Relaxed structures from a DFT study of gaseous Co(vtms)(CO)2(NO); name: dicarbonyl(nitrosyl)(vinyltrimethylsilane)cobalt

They can include metastable forms and fragments. An ion may have rearranged or come apart. Learned potentials proposed many of the starting structures.

The neutral form of Co(vtms)(CO)2(NO) (7 C, 1 Co, 12 H, 1 N, 3 O and 1 Si atoms, singlet), relaxed in ωB97X-D3(BJ):
25
pbc="F F F"
Co 2.07 -0.267 0.003
C 1.174 1.691 0.287
C 0.338 0.749 0.849
Si -1.185 0.041 0.005
C -1.228 -1.825 0.124
C -2.659 0.732 0.937
C -1.259 0.609 -1.774
H 1.035 2.021 -0.748
H 1.821 2.324 0.902
H 0.386 0.643 1.94
H -2.209 -2.202 -0.206
H -1.075 -2.159 1.163
H -0.455 -2.293 -0.503
H -2.64 0.424 1.995
H -3.604 0.37 0.5
H -2.67 1.833 0.906
H -0.405 0.255 -2.368
H -2.177 0.218 -2.244
H -1.297 1.708 -1.84
C 3.728 0.469 0.266
O 4.774 0.899 0.392
C 1.974 -1.501 1.353
O 1.912 -2.301 2.161
N 1.837 -0.929 -1.544
O 1.814 -1.51 -2.556

The cation of Co(vtms)(CO)2(NO) (7 C, 1 Co, 12 H, 1 N, 3 O and 1 Si atoms, charge +1, doublet), relaxed in ωB97X-D3(BJ):
25
pbc="F F F"
Co 1.755 -0.348 -0.575
C 1.29 0.888 1.342
C 0.444 -0.169 1.165
Si -1.264 -0.004 0.324
C -1.879 -1.711 -0.088
C -2.378 0.873 1.524
C -1.015 1.028 -1.223
H 1.043 1.884 0.955
H 2.166 0.841 2.001
H 0.679 -1.09 1.72
H -2.872 -1.651 -0.562
H -1.987 -2.32 0.824
H -1.215 -2.253 -0.78
H -2.477 0.308 2.464
H -3.386 0.989 1.094
H -1.996 1.877 1.768
H -0.417 0.532 -2.006
H -2 1.225 -1.677
H -0.565 2.01 -1.007
C 2.497 1.251 -1.405
O 2.92 2.172 -1.893
C 3.468 -1.107 0.111
O 4.424 -1.495 0.555
N 1.369 -1.597 -1.818
O 1.394 -2.133 -2.817

The anion of Co(vtms)(CO)2(NO) (7 C, 1 Co, 12 H, 1 N, 3 O and 1 Si atoms, charge -1, doublet), relaxed in ωB97X-D3(BJ):
25
pbc="F F F"
Co 2.082 -0.143 0.091
C 1.218 1.704 0.043
C 0.405 0.81 0.789
Si -1.115 0.044 0.066
C -1.169 -1.834 0.121
C -2.618 0.643 1.055
C -1.373 0.579 -1.717
H 0.969 1.938 -0.998
H 1.781 2.491 0.557
H 0.431 0.901 1.883
H -2.165 -2.201 -0.183
H -0.957 -2.212 1.134
H -0.415 -2.257 -0.56
H -2.538 0.332 2.111
H -3.56 0.233 0.652
H -2.684 1.743 1.034
H -0.513 0.285 -2.337
H -2.278 0.101 -2.128
H -1.498 1.672 -1.792
C 3.595 0.546 0.71
O 4.579 1.017 1.099
C 2.003 -1.693 0.943
O 1.994 -2.663 1.573
N 1.906 -0.536 -1.71
O 1.921 -1.5 -2.437

The neutral form of Co(vtms)(CO)2 (7 C, 1 Co, 12 H, 2 O and 1 Si atoms, doublet), relaxed in ωB97X-D3(BJ):
23
pbc="F F F"
Co 1.44 -0.742 -1.202
C 0.654 -2.078 0.101
C 0.842 -0.825 0.725
Si -0.537 0.417 0.68
C 0.076 2.134 1.1
C -1.932 -0.029 1.849
C -1.208 0.364 -1.084
H -0.34 -2.392 -0.242
H 1.333 -2.915 0.308
H 1.683 -0.702 1.419
H 0.833 2.5 0.391
H -0.761 2.85 1.099
H 0.524 2.148 2.107
H -1.592 0.006 2.897
H -2.781 0.666 1.745
H -2.3 -1.049 1.651
H -1.781 -0.558 -1.269
H -1.881 1.217 -1.267
H -0.422 0.43 -1.864
C 2.312 0.849 -1.342
O 2.901 1.824 -1.417
C 1.467 -1.736 -2.721
O 1.47 -2.379 -3.663

The cation of Co(vtms)(CO)2 (7 C, 1 Co, 12 H, 2 O and 1 Si atoms, charge +1, triplet), relaxed in ωB97X-D3(BJ):
23
pbc="F F F"
Co 0.669 -1.293 -1.116
C 1.088 -1.575 1.258
C 1.244 -0.32 0.757
Si -0.193 0.902 0.524
C 0.351 2.601 1.024
C -1.672 0.267 1.452
C -0.574 0.875 -1.334
H 0.115 -1.933 1.615
H 1.937 -2.253 1.418
H 2.274 -0.002 0.529
H 1.244 2.922 0.467
H -0.449 3.334 0.834
H 0.589 2.633 2.099
H -1.461 0.181 2.53
H -2.514 0.968 1.335
H -2.014 -0.715 1.089
H -0.85 -0.101 -1.805
H -1.503 1.452 -1.473
H 0.197 1.362 -1.951
C 1.431 -1.36 -2.916
O 1.865 -1.427 -3.952
C -0.539 -2.819 -1.18
O -1.236 -3.702 -1.205

The anion of Co(vtms)(CO)2 (7 C, 1 Co, 12 H, 2 O and 1 Si atoms, charge -1, singlet), relaxed in ωB97X-D3(BJ):
23
pbc="F F F"
Co 0.775 1.456 -1.396
C 2.056 0.838 -0.04
C 0.725 0.95 0.512
Si -0.389 -0.488 0.7
C -2.189 0.05 0.848
C -0.019 -1.487 2.274
C -0.223 -1.703 -0.729
H 2.824 1.573 0.239
H 2.479 -0.156 -0.248
H 0.5 1.823 1.143
H -2.535 0.539 -0.075
H -2.307 0.771 1.675
H -2.844 -0.814 1.056
H 1.024 -1.845 2.262
H -0.683 -2.365 2.374
H -0.145 -0.859 3.172
H -0.877 -2.581 -0.587
H -0.483 -1.207 -1.678
H 0.816 -2.059 -0.818
C -0.808 1.938 -1.881
O -1.866 2.273 -2.242
C 1.757 1.623 -2.802
O 2.413 1.733 -3.759
